Computed values

| compound | space group | system | theory | result |
|---|---|---|---|---|
| Ba2O6TiZr | Fm-3m | +0.5% isotropic strain within the (001) plane | SCAN | E_strain 0.615 meV atom⁻¹; direction-averaged in-plane stress σip (positive for tension) 1.733 GPa |
| Cd3In | Immm | under uniaxial strain of -0.8% in the [100] direction | PET-MAD-S 1.6 (machine-learned potential) | E_strain 0.368 meV atom⁻¹; uniaxial stress (tension positive) -0.653 GPa |